{"compound": "CuYCs2Br6", "space_group": "Fm-3m", "method": "r2SCAN+rVV10", "highest zero-field quadrupole resonance frequency of the Br nuclei [MHz]": 55.4}
{"compound": "AgLuTe2", "space_group": "P-3m1", "method": "r2SCAN+rVV10", "energy separation ΔE to the next valence band [eV]": 0.00}